Calculations on a Hf self-interstitial in monoclinic HfO2 (net magnetization 1 μB (q = +1), 0 μB (q = 0), metastable geometry for q = +1) with DD-r2SCAN (remark: the host also self-traps holes; such values missed their lab check) yield a vertical emission energy for radiative capture of a hole by the defect in charge state 0 of 4.43 eV and a vertical absorption energy for exciting a valence band electron to the defect at charge +1 of 5.97 eV.
Calculations on the surface reaction COH(ads) → OH(ads) + C(ads) on Ru/Si-terminated, CsCl-structured RuSi(110) with harmonic transition-state theory on rev-vdW-DF2 (remark: this method missed its lab check on barriers; the surface itself rearranges) yield a log₁₀ of the forward rate constant kf (s⁻¹) at 200 °C of 1.5, a log₁₀ of the forward rate constant kf (s⁻¹) at 300 °C of 3.5 and a log₁₀ of the forward rate constant kf (s⁻¹) at 400 °C of 4.9.
Calculations on the Al-rich anti-phase boundary on the (1 0 0) plane with translation vector 1/2[1 -1 1] in RuAl (CsCl structure) with r2SCAN yield a radius of the largest sphere containing no nuclei of 1.71 angstrom.
Calculations on MeNH2 adsorbed on fluorinated α-Al2O3(0001), with 15.3 bridging F per nm² (non-dissociative adsorption, θ = 0.73 nm⁻²) with RPA@PBEsol//r2SCAN+rVV10 (remark: not checked against measurements) yield an E_ads (negative for stable adsorption) of -0.17 eV.
Calculations on the reaction SiBr3* → SiBr2* + Br* on Si-terminated tetragonal WSi2(112) with rev-vdW-DF2 (remark: not checked against measurements) yield a reaction energy with each species adsorbed separately of -0.49 eV.
With PBEsol + Landauer transport, we obtain for Ti at the (10-12)[1-210] symmetric tilt grain boundary in hcp Ru (substituting for Ru, 2.92 solute atoms per nm²) (remark: the same calculation in r2SCAN missed its lab check on pure metals' clean boundaries; may not be converged) a segregation-induced change in GB specific resistance of 0.025 fΩ m², a resistance–area product (RA) of 0.569 fΩ m², a mean probability of electron backscattering at the interface of 49.6 % and a Landauer conductance per unit area of 0.8720 ×10¹⁵ S/m².
Calculations on O3 adsorbed on Ir(111), with a quarter layer of O in fcc hollows (2×2) (coverage 0.98 per nm², reacted: split into O2 (on Ir) and O (on Ir), 1 O-O bond opened) with r2SCAN+rVV10 (remark: not checked against measurements; other products may be lower) yield a reactive adsorption energy from the gas (negative if exothermic) of -4.63 eV.
With r2SCAN-D4/SMD//B3LYP-D4 with no outer waters, we obtain for the aqueous conversion of [Bi(C3H4N2)(OH)(H2O)4]²⁺ (pentagonal pyramidal, singlet, ligand bound by 1 ring N, protonated at ring N) to [Bi(C3H4N2)(OH)(H2O)3]²⁺ (square pyramidal, singlet, ligand bound by 1 ring N, protonated at ring N) (balanced by liquid water; ligand, in any protonation state: pyrazole) (remark: not checked against measurements) a ΔG° at 25 °C of 2.2 kJ mol⁻¹.
With RPBE ΔSCF on r2SCAN+rVV10 geometries, we obtain for a C atom (bonded to 2 H, C and Si) of intact adsorbed Si(nPr)Cl3 on clean TiN(100) (coverage = 0.86/nm2) (remark: not checked against measurements; at best metastable, as a reacted form is lower; a bond of the surface opens; the hole is probably overscreened in this small cell) a core-level C 1s binding-energy shift (relative to C bonded to 2 H, C and Si in gaseous Si(nPr)Cl3, after adding the adsorbate-free surface's work function) of -2.87 eV.
Calculations on dissociative electron capture by gaseous MoH2Cl3 to give MoH2Cl2 + Cl⁻ with PBE0-D3(BJ)//ωB97X-D3(BJ) (remark: not checked against measurements) yield a 0 K thermochemical threshold energy of -0.21 eV.
Calculations on one added water molecule (whole or as two hydroxyls) in amorphous In-Ga oxide (In:Ga = 1:5) (at a site beside a void where it rests at charge 0 as two hydroxyls, with O bonded to Ga at 1.96 Å, Ga at 2.25 Å, In at 2.31 Å, and O bonded to Ga at 1.91 Å, Ga at 1.96 Å) with HISS (remark: a learned potential made the glass; not checked against measurements, and a related check on crystals missed; one site in one model) yield an energy of two hydroxyls relative to the intact molecule of -0.33 eV.
With HSE06, we obtain for an adatom of Bi on free-standing monolayer 1T-HfSe2 (remark: such sites, shapes and spins missed their lab check) a vertical height of Bi above the outermost atomic layer of the monolayer, charge state +1 of 2.60 angstrom, a Bader charge on Bi (q = +1) of 0.56 e, a total spin moment, charge state 0 of 1 μB, a nearest-neighbour Bi–Se distance in charge state 0 of 2.65 angstrom, a vertical height of Bi above the outermost atomic layer of the monolayer, charge state 0 of 1.89 angstrom and a Bader charge on Bi (q = 0) of 0.32 e.
With r2SCAN-D4//ωB97X-D3(BJ), we obtain for the gas-phase ligand exchange Ti(N(CH3)2)4 + BH3 → TiH(N(CH3)2)3 + BH2N(CH3)2 (remark: not checked against measurements) an enthalpy change of the reaction at 298 K of -69.5 kJ mol⁻¹.
Calculations on the gas-phase addition of H2O to VOCl3 to form V(OH)2Cl3 with ωB97X-D3(BJ) yield a Hirshfeld charge on V in the product of 0.45 e.
Calculations on the gas-phase reaction Ni(Me-amd)2 → Ni(Me-amd) + Me-amd (Me-amd: N,N'-dimethylacetamidinate) with a collision-limit estimate on ωB97M-V//PBE0-D3(BJ) with Lindemann falloff (remark: not checked against measurements; unsure, as CCSD(T) disagrees) yield an upper bound on the rate constant as log10(k/s⁻¹), 300 °C, 100 Pa N2 of -10.5.
With r2SCAN-D4//PBE0-D3(BJ), we obtain for the gas-phase reaction AuCl(CNMe) → AuCl + CNMe (CNMe: methyl isocyanide) (remark: this method missed its lab check) a ΔH_diss(298 K) of the bond of 293.2 kJ mol⁻¹.
Calculations on the gas-phase dissociative electron attachment e⁻ + GaMe2I → GaMeI⁻ + CH3 with ωB97M-V//ωB97X-D3(BJ) (remark: not checked against measurements) yield a 0 K thermochemical threshold energy of 1.01 eV.
With transition-state theory on r2SCAN+rVV10, we obtain for one HCl molecule in amorphous Si42C10O64 cell representing H-free SiOC with 9 at.% C (at one supercell's bottleneck, ringed by 7 Si and 7 O atoms and centred 2.33 Å from the nearest atom of the empty host, with a closest H–O contact of 2.19 Å) (remark: not checked against measurements; the glass is a bond-switching model; may hold only below about 10^4 Pa; for the intact gas, which may also react with the glass; uncertain by an order of magnitude or more; a real film may be far more permeable) a base-10 logarithm of the gas permeability of that cell in mol/(m·s·Pa) at 25 °C in the dilute limit of -34.8.
With HSE06, we obtain for a N interstitial defect in monoclinic HfZrO4 (Pc, No. 7) (polar orthorhombic phase, Hf and Zr in alternate (001) planes, charge 0, spin 1/2, about C1 symmetry, nucleus: O with 2 Zr at 2.10 to 2.37 Å and 2 Hf at 2.13 to 2.21 Å, 2.64 Å from the atom with the most spin) a net p-electron spin within the atom's projector augmented-wave sphere of 0.014 electrons.
With r2SCAN+rVV10 on r2SCAN geometries, we obtain for interstitial Ir in amorphous Si3N4 (most stable site in each amorphous cell, cell-averaged) (remark: not checked against measurements; a learned potential made the glass; the guest binds to a flaw of the glass in some cells; charge or spin leaves the guest in some cells; an electronic state is unsure; inside a band) a (3+/2+) charge transition level above the VBM of -0.04 eV.
Calculations on the gas-phase silylation CoCl2 + SiH4 → Co(SiH3)Cl + HCl with ωB97M-V//ωB97X-D3(BJ) yield a κ_Eckart (highest TS, 100 °C) of 1, a κ_Eckart (highest TS, 200 °C) of 1, a κ_Eckart (highest TS, 300 °C) of 1 and a κ_Eckart (highest TS, 400 °C) of 1.
Calculations on multilayer WSe2 with 5 layers in AbA–BcB–CaC–AbA–BcB registry (stacking listed bottom to top, anions in uppercase) with optB86b-vdW (remark: not checked against measurements) yield an electrostatic potential offset of layer 2 relative to layer 1 (averaged over each layer's atoms, layers labelled from the bottom) of -41.1 mV, an electrostatic potential offset of layer 3 relative to layer 2 (averaged over each layer's atoms, layers labelled from the bottom) of -50.8 mV, an electrostatic potential offset of layer 4 relative to layer 3 (averaged over each layer's atoms, layers labelled from the bottom) of -51.1 mV and an electrostatic potential offset of layer 5 relative to layer 4 (averaged over each layer's atoms, layers labelled from the bottom) of -58.6 mV.
With transition-state theory with Eckart tunneling on ωB97M-V//ωB97X-D3(BJ), we obtain for the gas-phase reaction Ru(C2H5)Cp(CO) + HOSiH2OSiH2OH → RuH(OSiH2OSiH2OH)(C2H5)Cp(CO) (second reactant: a molecular model of a pair of neighbouring silanols; surface modeled: silica) (remark: not checked against measurements; a proton relay through the neighboring OH wasn't searched, and can be far lower) a log10 of the ratio of reaction rate to collision rate at 100 °C in the high-pressure limit of -17.4, a log10 of the ratio of reaction rate to collision rate at 200 °C in the high-pressure limit of -15.4, a log10 of the ratio of reaction rate to collision rate at 300 °C in the high-pressure limit of -14.0 and a log10 of the ratio of reaction rate to collision rate at 400 °C in the high-pressure limit of -13.0.
With HSE06 + Boltzmann transport with a constant relaxation time, we obtain for Chevrel phase LiMo6S8 (r²SCAN geometry) (remark: the same calculation in r2SCAN missed its lab check on Hall coefficients for a constant mean free path) an ordinary low-field Hall coefficient RH for B ∥ a at 295 K (negative for electrons) of 3.30 ×10⁻¹⁰ m³/C, an ordinary weak-field Hall coefficient at 295 K with the field along the c axis (negative for electron-like carriers) of 4.11 ×10⁻¹⁰ m³/C and an ordinary Hall coefficient R0 in the weak-field limit at 295 K, averaged over directions (negative for electron-like carriers) of 3.57 ×10⁻¹⁰ m³/C.
With HSE06 on r2SCAN geometries, we obtain for an O atom (bonded to 2 In, 1 Ga and 1 Zn; 2.98 Å from the defect) at an O vacancy holding two H (charge 0; as two H on metals; the missing O was bonded to 2 In and 2 Zn; nearest metals In at 2.0 Å, Zn at 2.2 Å, In at 2.3 Å, Zn at 2.5 Å and Zn at 3.5 Å) in amorphous InGaZnO4 of low density (5.53 g/cm³) (remark: such values missed their lab check; a learned potential made the glass) a ¹⁷O C_Q of -2.56 MHz.
With scalar-relativistic MP2, we obtain for a pair of neutral Au and Tl atoms in vacuum (lowest state found, referenced to the free atoms) (remark: not checked against measurements) an interatomic potential energy U(r) at r = 0.45 Å of 8305.6 eV, an interatomic potential energy U(r) at r = 0.9 Å of 622.9 eV, an interatomic potential energy U(r) at r = 1 Å of 393.2 eV and an interatomic potential energy U(r) at r = 1.1 Å of 253.3 eV.
With r2SCAN, we obtain for H at a vacancy trap on the Si sublattice of orthorhombic RhSi (Pnma, No. 62) (H at a site neighboring 3 Rh) (remark: rough, from a coarse k-mesh) a defect relaxation volume of -3.8 Å³.
With LDA, we obtain for Lu-substituted Pbca HfO2 (antipolar orthorhombic), Lu/(all cations) = 18.8%, compensating O vacancy site fraction = 4.69% (zero pressure, one Hf26Lu6O61 SQS) (remark: not checked against measurements) a shortest edge length of the pseudo-cubic unit cell of 5.016 angstrom, a second-longest pseudocubic lattice parameter of 5.057 angstrom and a longest pseudocubic lattice constant of 5.141 angstrom.
With ωB97M-V//ωB97X-D3(BJ), we obtain for gaseous RuOCl (name: chlorooxoruthenium) (remark: a ground state's spin is unsure; lacks the spin-orbit correction) a Ru 4d character of the vertically ionized orbital of 42 %, an O 2p character of the vertically ionized orbital of 24 %, a Ru 5s character of the vertically ionized orbital of 22 %, a Cl 3p character of the vertically ionized orbital of 6 %, a vacated-MO fraction outside the free atoms' occupied AO shells (vertical ionization) of 5 % and an RMS radius of the orbital vacated by vertical ionization of 1.5 angstrom.
Calculations on glide on (001) with slip vector 1/2[110] in cubic HfN (Fm-3m, No. 225) with r2SCAN yield a magnitude of the slip vector of 3.200 angstrom.
With r2SCAN+rVV10, we obtain for wurtzite Al0.67Sc0.33N alloyed with Zn at 2.08% of the metal sites and O at 2.08% of the non-metal sites (zero pressure, one Al31Sc16ZnN47O SQS) a cell volume normalized per cation site of 23.01 Å³, a unit-cell c/a ratio of 1.524 and a mean wurtzite u value of 0.3969.
Calculations on Ti substituting for Nb in ferroelectric LiNbO3 with r2SCAN (remark: this charge state isn't settled) yield a net atomic charge of Ti from Bader analysis, defect charge state +3 of 2.27 e, a net atomic charge of Ti from Bader analysis, defect charge state +2 of 2.29 e and a net atomic charge of Ti from Bader analysis, defect charge state -1 of 2.34 e.